Computed values

When oxygen on the arsenic site near the Al2O3/In0.5Ga0.5As(001) interface (As-terminated In0.5Ga0.5As) (7.3 Å into the In0.5Ga0.5As from interface 1, the upper As-terminated (001) face of In0.5Ga0.5As against Al2O3, at a site bonded to 2 Ga + 2 In) is calculated with hybrid DFT (HSE06) (remark: one site in one model; one charge is only metastable; this method missed its lab check), the ε(+1/0) − E_VBM, In0.5Ga0.5As is 0.84 eV, the Ec − E(+1/0), In0.5Ga0.5As is -0.32 eV, the defect level (+1/0) above EV of a-Al2O3 is 4.90 eV, the thermodynamic transition level (+1/0), energy below the conduction band minimum of amorphous Al2O3 is 0.54 eV, the ε(+1/-1) − E_VBM, In0.5Ga0.5As is 0.61 eV and the Ec − E(+1/-1), In0.5Ga0.5As is -0.09 eV.